According to DFT (r2SCAN), P at a vacancy trap on the Ru sublattice of ruthenium aluminide (space group Pm-3m) (P with 7 Ru and 4 Al neighbors, one Al leaving its site to form the antisite Al_Ru) has a shortest P-Ru distance of 2.32 Å, a shortest P-Al distance of 2.80 Å and a distance of P from the nearest ideal Al site (a vacated one) of 0.24 Å.
According to hybrid DFT (HSE06), O on P's site in free-standing monolayer phosphorene (remark: such sites, shapes and spins missed their lab check) has a net spin moment (charge +1) of 0.0 μB, a distance from the O atom to its nearest neighbour, P (charge +1) of 1.61 Å, a Bader charge of the O atom (charge +1) of -1.53 e, a net spin moment (charge 0) of 1 μB, a distance from the O atom to its nearest neighbour, P (charge 0) of 1.67 Å and a Bader charge of the O atom (charge 0) of -1.55 e.
At the RPBE//r2SCAN+rVV10 level, the reaction GeH4(g) → GeH3* + H* (dissociative adsorption) at two neighbouring rebonded atoms at a step's foot (bare Si and bare Si) on otherwise H-terminated Si(001)-(2×1) with rebonded SB steps (A = 4.73 nm² per surface cell) (remark: r2SCAN+rVV10 missed its lab check on barriers) shows an activation barrier (from the adsorbed state) of 0.11 eV, a transition-state energy (relative to the separated reactants) of 0.17 eV and an overall barrier (largest rise from any state to a later one) of 0.17 eV.
At the r2SCAN ΔSCF level, a Zn atom (neighbours O at 1.90, 1.91 and 1.97 Å; H at 1.78 Å; nearest metal Zn at 2.78 Å; 1.78 Å from the defect) at an O vacancy holding one H (charge +1; as H on metal; the missing O was bonded to 1 In and 3 Zn; nearest metals Zn at 1.9 Å, In at 1.9 Å, Zn at 2.0 Å, Zn at 3.1 Å and Zn at 3.2 Å) in amorphous InGaZnO4 of low density (4.75 g/cm³) (remark: not checked against measurements; a learned potential made the glass; without the cell's charged background, about 0.2 eV higher per unit of positive charge) shows a core-level Zn 2p binding-energy shift (relative to its element's mean in the defect-free film) of -0.02 eV.
According to ωB97M-V//ωB97X-D3(BJ), gas-phase negative ion formation via e⁻ + LaCl2 → LaCl⁻ + Cl (remark: not checked against measurements) has a thermochemical threshold energy at 0 K of 4.29 eV.
According to rev-vdW-DF2, solid Ti(C13H15)(C7H7) (C13H15 has SMILES CC(C)(C)[c-]1ccc2ccccc21, C7H7 has SMILES C1=CC=C[CH-]C=C1) (molecular crystal, space group P21/c, Z = 4 in the primitive cell, hypothetical structure based on the Zr analogue) has a density of 1.354 g/cm³ and a lattice constant along the unique axis of 11.077 Å.
According to ωB97M-V/SMD//B3LYP-D4, the fourth transition state in the aqueous cleavage of the Si-N bond of Si(NH2)2(OH)-NHSiH3 (a cluster model of silicon nitride) by acid hydrolysis with H3O⁺ (3 further explicit waters, etchant at 1 mol/L, associative path; at this point: 2 H transfers) has a Si-N Wiberg bond order (bond to the leaving group) of 0.55, an intrinsic atomic orbital charge on the central Si of 1.75 e and an intrinsic atomic orbital charge on the leaving N of -1.05 e.
At the optB88-vdW//rev-vdW-DF2 level, the elementary step SiCl(CH3)2* + * → SiClCH3* + CH3* on Ru(0001) (remark: the same calculation in rev-vdW-DF2 missed its lab check) shows an activation barrier from the adsorbed reactant of 0.38 eV.
At the DD-RSH-CAM level, substitutional Ru on the Li site in ferroelectric lithium niobate (space group R3c) (remark: this charge state isn't settled) shows a distance from the Ru atom to its nearest neighbour, O (charge +4) of 1.91 Å, a displacement of the Ru atom from the lattice site (charge +4) of 0.21 Å, a distance from the Ru atom to its nearest neighbour, O (charge +3) of 1.93 Å, a displacement of the Ru atom from the lattice site (charge +3) of 0.24 Å, a distance from the Ru atom to its nearest neighbour, O (charge +2) of 2.00 Å and a displacement of the Ru atom from the lattice site (charge +2) of 0.27 Å.
According to RPBE ΔSCF on r2SCAN+rVV10 geometries, a C atom (bonded to 3 H and Si; one of 3 alike) of gaseous (diethylamino)trimethylsilane (SiMe3(NEt2)) (single molecule in vacuum) has a core-level C 1s binding energy (from the vacuum level, calibrated to one measured line) of 289.53 eV and a core-level C 1s binding-energy shift (relative to C bonded to 4 H in gaseous CH4) of -1.31 eV.
At the CCSD(T)//ωB97X-D3(BJ) level, the formation of the TaO⁺/Br⁻ ion pair in electron collisions with free TaOBr molecules (remark: not checked against measurements; a ground state's spin is unsure) shows a thermochemical threshold energy at 0 K of 8.25 eV.
According to r2SCAN-D4//ωB97X-D3(BJ), the gas-phase dissociative ionization e⁻ + InBr3(OMe2) → InBr3⁺ + Me2O + 2 e⁻ (remark: not checked against measurements) has a thermochemical threshold energy at 0 K of 10.94 eV.
At the rev-vdW-DF2 level, the reaction Rh(EtCp)(CO)2* + O* → Rh(cyclo[C(CHCH3)CHCHCHCH])(CO)2* + OH* on Rh(111) (remark: this method missed its lab check; the barrier may be too low, as DFT didn't follow the whole path) shows an activation barrier from the separately adsorbed reactants of 0.93 eV.
At the r2SCAN+rVV10 level, one Ne atom in amorphous phase of HfO2 (static structure, most stable location in one simulation box, center-to-nearest-atom distance in undisturbed glass: 2.33 Å, shortest contact: Ne···O 2.44 Å) (remark: a learned potential made the glass; bonds of the glass change; a structure isn't fully relaxed) shows a Bader charge of Ne of -0.05 e, a largest displacement of an atom of the glass of 0.70 Å and a strain energy of the glass of 0.09 eV.
At the ωB97M-V//ωB97X-D3(BJ) level, gaseous Mo(tBu)F5 (name: (tert-butyl)pentafluoromolybdenum) shows a change in the cation's energy on relaxing from the neutral's geometry (the cation is in loosely held pieces) of -3.02 eV and a change in the anion's energy on relaxing from the neutral's geometry of -0.49 eV.
At the HSE06 ΔSCF on r2SCAN+rVV10 geometries level, an O atom (in Cl3H2HfO3Sn; bonded to H and Sn; accepting an H bond from O) of the adsorbed product of the step Sn-O-H* + HfCl4 → Sn-O-HfCl3* + HCl (earlier: SnCl4 binds at O-H and loses Cl as HCl, then H2O replaces the grafted group's Cl with OH, releasing HCl (three times)) on (101) surface of α-cristobalite SiO2 with a single-silanol density of 4.9 nm⁻² (surface coverage 0.61 nm⁻²) (remark: its lab check passed, but had no case like this; the product may have lower forms) shows a core-level O 1s binding energy (from the vacuum level of the adsorbate-free surface, calibrated to one measured line) of 538.69 eV and a core-level O 1s binding-energy shift (relative to the substrate's own line) of 0.74 eV.
At the TASK on r2SCAN+rVV10 geometries level, a wurtzite-phase AlN(0001) layer between two molybdenum (110) contacts held at the same potential (8-cation-layer monodomain film, abrupt interfaces, body-centered cubic molybdenum strained to match) (remark: the same calculation in r2SCAN+rVV10 missed its lab check; includes any change in the interface's bonding) shows a change in the electron barrier on polarization switching (pointing away from the electrode minus toward it) of -0.67 eV.
According to DFT-LDA, tetragonal (P42/nmc) Hf0.5Zr0.5O2 doped with 6.25 at.% Ti (cation basis) (epitaxially strained to the (111) plane of the polar phase at +3% biaxial strain, in its own lowest-energy orientation, single Hf15Zr15Ti2O64 SQS) (remark: not checked against measurements; the tetragonal cell is distorted, and is tetragonal only on average) has a mean optical permittivity of 5.38.
At the PBE0-D3(BJ) level, gaseous Nb(N(CH3)2)5 shows a shortest Nb-N distance (centre to ligand) of 1.983 Å, a longest Nb-N distance (centre to ligand) of 2.04 Å, an intrinsic atomic orbital charge on the central Nb of 1.49 e and a Bader charge on the central Nb of 2.52 e.
According to r2SCAN+rVV10//rev-vdW-DF2, Sc(CH3NC(CH3)NCH2)(Me-amd)2 adsorbed on Sc/Si-terminated ScSi(010) (axes c < a < b) (Me-amd: N,N'-dimethylacetamidinate) (remark: the same calculation in rev-vdW-DF2 missed its lab check; the program warned about an electronic state) has a formation energy (against Sc(s), CH4(g), NH3(g) and H2(g)) of 7.78 eV.
At the rev-vdW-DF2 level, Ni(PF3)3 adsorbed on Ni/Si-terminated NiSi(111) precovered with 13.0 Si per nm² (1.54 nm² cell) (remark: the search may have missed a lower arrangement of the layer) shows a net Bader charge on the adsorbate of -0.24 e, a work function change on adsorption of 0.14 eV and a highest harmonic wavenumber of the adsorbate of 853 cm-1.
According to CCSD(T)//ωB97X-D3(BJ), the gas-phase dissociation BMe3(OH2) → BMe2(OH2) + CH3 (remark: not checked against measurements) has a bond dissociation energy at 0 K of 4.27 eV.
At the DFT (r2SCAN) level, a Ga atom (bonded to 4 O; 3.77 Å from the defect) at an O vacancy (charge +2; the missing O was bonded to 3 In; nearest metals In at 1.9 Å, In at 2.3 Å, In at 2.4 Å, In at 3.1 Å and Ga at 3.2 Å) in a-In-Ga-O (cation ratio In:Ga = 1:1) (remark: not checked against measurements; a learned potential made the glass; without the cell's charged background, about 0.2 eV higher per unit of positive charge; with the core hole its sign may differ) shows an initial-state Ga 1s binding-energy shift (relative to its element's mean in the defect-free film) of 0.25 eV and an initial-state Ga 1s binding-energy shift (relative to the same atom without the defect) of 0.28 eV.
At the ωB97X-D3(BJ) level, gaseous LaH(OMe)2 (name: hydridodimethoxolanthanum) shows a zero-point energy of 2.339 eV.